Simulation summary

At the TASK level, P_Si near the interface of HfO2/SiO2 on Si-strained Si0.75Ge0.25(001) (2.1 Å into Si0.75Ge0.25 from interface 1 (top (001) face of Si0.75Ge0.25, in contact with SiO2)) (remark: one site in one model; includes a wider rearrangement of the stack; the same calculation in HSE06 missed its lab check) shows a defect transition level (+1/0) above EV of Si0.75Ge0.25 of 0.35 eV.
According to TASK, a Si vacancy with added H near the interface of SiO2 on Si0.75Ge0.25(001) strained to Si (within Si0.75Ge0.25, 0.9 Å from interface no. 1) (remark: one site in one model; the passivant doesn't stay bonded at the defect; the defect moves or rebonds away from this site; includes a wider rearrangement of the stack; the same calculation in HSE06 missed its lab check) has a defect transition level (0/-1) above EV of Si0.75Ge0.25 of 0.52 eV.